Calculated properties

According to PBEsol, orthorhombic AuBaLaTe3 [Cmcm] has an average volume per atom of 32.4 Å³/atom.